perovskite-phase SrTiO₃ ((001) film at -0.5% biaxial strain, space group Cm, pseudocubic axes a ≤ b, single domain at 0 K and fixed strain) was studied in PBEsol (remark: the same calculation in r2SCAN+rVV10 missed its lab check; functionals disagree over twofold along one direction; functionals disagree on whether it's polar; the cell is polar, so this may be a frozen ferroelectric's response; its symmetry isn't settled; omits the quantum motion that keeps real SrTiO3 non-polar), where its lower bound on the mean static permittivity equals 1300, its total (electronic + ionic) out-of-plane dielectric constant equals 169, its static relative permittivity along the a axis equals 620, its lower bound on the static permittivity along b equals 3200 and its static relative permittivity along the c axis equals 169.
Within r2SCAN+rVV10 with PBEsol's Born charges and ε∞, perovskite SrTiO₃ with 1 Mg substituting for Ti and 1 O vacancy per 8 formula units (lowest arrangement found, stress-free, space group P1, pseudocubic axes a ≤ b ≤ c, single domain at 0 K and fixed strain) (remark: this method missed its lab check; a very soft mode makes the permittivity uncertain along one axis; functionals disagree over twofold along one direction; the cell is polar, so this may be a frozen ferroelectric's response; its symmetry isn't settled; omits the quantum motion that keeps real SrTiO3 non-polar) is found to have a lower bound on the mean static permittivity of 240, a static relative permittivity along the a axis of 192, a static κ along the b axis of 225 and a lower bound on the static permittivity along c of 340.
Within PBEsol, Y-doped rutile TiO₂ with 2 Y replacing Ti and 1 O vacancy per 12 formula units (lowest arrangement found, stress-free, space group Pm, the ideal rutile cell's axes a ≤ b, single domain at 0 K and fixed strain) (remark: the same calculation in r2SCAN+rVV10 missed its lab check; the rutile cell can't hold a distortion that may lower it; a very soft mode makes the permittivity uncertain along one axis; functionals disagree on whether it's polar; the soft mode is very sensitive to the pseudopotentials; the cell is polar, so this may be a frozen ferroelectric's response; its symmetry isn't settled; undoped rutile TiO2 comes out much too soft) is found to have a lower bound on the mean static permittivity of 56, a lower bound on the static permittivity along a of 62, a lower bound on the static permittivity along b of 62 and a static relative permittivity along the c axis of 47.1.